Compound  Symmetry  Functional  Volume [Å³ per atom]
K2LiAlH6  Fm-3m  SevenNet-l3i5 (machine-learned potential)  12